Calculated properties

ScAl2CNO (R-3m), Lu substituting for Sc (next to 6 C), 1 in 6 by r²SCAN+rVV10 -> computed widest gap near the Fermi level 0.410 eV, computed gap between filled and empty levels 0.410 eV